Compound, Space group, Functional, Result
MgPt2Ge, Cmcm, r²SCAN, occupation n_5d per Pt atom 9.2; band center ε_5d − EF of occupied Pt states -3.64 eV; occupation n_4s per Ge atom 1.5; band center ε_4s − EF of occupied Ge states -9.46 eV; occupation n_4p per Ge atom 3.0; band center ε_4p − EF of occupied Ge states -4.76 eV
C2H14CuF8N2O4V2, P-1, HSE06, theoretical lowest direct bandgap 3.45 eV
Mn₄Co₇As₆, Im3̄m, r²SCAN, theoretical bandgap energy 0.0 eV
AgAu₅Zn₃, P6₃/mcm, r²SCAN, ⟨ε2^inter⟩ (800–2500 nm) 19
Y₂Hf₂Sn₂N, I4/mmm, r²SCAN, Im ε_inter at ħω = 3 eV 9.8; Im ε_inter at ħω = 5 eV 8.1
Mg₄Pt₅Al, P4/mmm, r²SCAN, shortest Pt–Al bond length 2.61 Å; shortest Mg–Pt bond length 2.73 Å
Ti₂VAu, P4₂/mmc, r²SCAN, compression modulus 147 GPa
CoAsO₄, C2/m, r²SCAN+SOC, SOC-corrected r2SCAN band gap 1.92 eV
Na2CaNpBr8, P2/m, r²SCAN+rVV10, electron effective mass along the b axis 6.8 m₀; electron m* at 16° relative to [101] 26 m₀
Ca₂NiAu₃Ga₄, P4̄m2, r²SCAN, compression modulus 87 GPa
Cm₂SCl₄, C2/c, r²SCAN, ⟨V_Bader⟩(Cm) 18.9 Å^3; mean atoms-in-molecules (AIM) basin volume for S 25.7 Å^3; mean atoms-in-molecules (AIM) basin volume for Cl 27.3 Å^3
MgMnCu₄Al₂, I4₁/amd, r²SCAN, zz component of the Al electric-field-gradient tensor in its principal axis system -0.49 ×10²¹ V/m²; asymmetry parameter η of the Al EFG tensor 0.99; unsigned quadrupole coupling constant (QCC) of Al 1.75 MHz; Al NQR frequency ν_NQR (highest line) 0.462 MHz
Rb₂HgBr, Cmcm, r²SCAN+rVV10, reflectivity (450 nm) 7 %; reflectivity (550 nm) 13 %; reflectivity (633 nm) 20 %; reflectivity (650 nm) 21 %
Ni2CuGa, P4/mmm, r²SCAN, shortest Ni–Cu bond length 2.49 Å; shortest Ni–Ga bond length 2.49 Å
YFe₂B₂C, I4/mmm, r²SCAN, Fermi-level density of states 0.39 per eV per atom
LaPd₂Au₃, Imm2, r²SCAN, La-5d N(EF) per eV per La atom 0.22; La-4f N(EF) per eV per La atom 0.038; Pd-4d N(EF) per eV per Pd atom 0.094; Au-5d N(EF) per eV per Au atom 0.030